RuMn3Ti4 (P4/mmm) | r²SCAN | stiffness matrix element C11: 245 GPa | stiffness matrix element C12: 43.5 GPa | stiffness matrix element C13: 62.1 GPa | stiffness matrix element C33: 246 GPa | stiffness matrix element C44: 60.7 GPa | stiffness matrix element C66: 66.6 GPa
Cu3LaBa2O6 (P4/mmm) | r²SCAN | stiffness matrix element C11: 208 GPa | stiffness matrix element C12: 95.1 GPa | stiffness matrix element C13: 53.7 GPa | stiffness matrix element C33: 130 GPa | stiffness matrix element C44: 27.0 GPa | stiffness matrix element C66: 76.0 GPa
Cr6PdS8 (R-3) | r²SCAN | stiffness matrix element C11: 78.9 GPa | stiffness matrix element C12: 25.1 GPa | stiffness matrix element C13: 31.0 GPa | stiffness matrix element C33: 170 GPa | stiffness matrix element C44: 28.7 GPa | stiffness matrix element C14: 13.6 GPa
Cu4Sc3Si2 (P-62m) | r²SCAN | stiffness matrix element C11: 189 GPa | stiffness matrix element C12: 65.2 GPa | stiffness matrix element C13: 92.0 GPa | stiffness matrix element C33: 188 GPa | stiffness matrix element C44: 88.9 GPa